DFT results

Task: estimate the DFT (r2SCAN) result for Mo2ZnO7 (C2).
Answer: shear modulus G 30 GPa and modulus of elasticity 77 GPa

Q: What does DFT (r2SCAN) give for Th4Sr2H13 (P3m1)?
A: The shear modulus G is 35 GPa and the modulus of elasticity is 90 GPa.

Task: estimate the DFT (PBEsol) result for Al5NiSi2P8 (I-4m2).
Answer: shear modulus G 37 GPa and modulus of elasticity 99 GPa

Task: estimate the DFT (r2SCAN) result for Ni2MnV5 (P-4m2).
Answer: shear modulus G 106 GPa and modulus of elasticity 267 GPa